rhombohedral Al₂GaInN₄ (space group R-3m, No. 166) (-1% equibiaxial strain in (0001)) was studied in revTPSS, where its calculated smallest direct gap equals 2.691 eV.

AgNCO (space group No. 11) was studied in r2SCAN+D3(BJ)-ATM, where its calculated smallest direct gap equals 3.489 eV.

Ga$_4$ZnP$_4$S (space group No. 160) was studied in LDA, where its calculated smallest direct gap equals 1.412 eV.

ordered Si$_{0.5}$Ge$_{0.125}$Sn$_{0.375}$ (space group No. 35) ((001) in-plane biaxial strain of +3%) was studied in HSE06 (remark: doubtful), where its calculated smallest direct gap equals 0.265 eV.

Within HSE06+D3, AlCl₂I (space group C2/m, no. 12) (remark: doubtful: it relaxed to a cell whose proportions differ from the given one's by over 8%) is found to have a calculated smallest direct gap of 5.051 eV.

InNaGeO$_4$ (space group No. 82) was studied in HSE06, where its calculated smallest direct gap equals 4.280 eV.

AgNaBeSiSe$_4$ (space group No. 82) (-2.4% axial strain in the [110] direction) was studied in RS-DDH, where its calculated smallest direct gap equals 2.897 eV.

Within HSE06, the rubidium cesium niobium selenide Rb$_2$CsNbSe$_4$ (space group No. 121) is found to have a calculated smallest direct gap of 2.938 eV.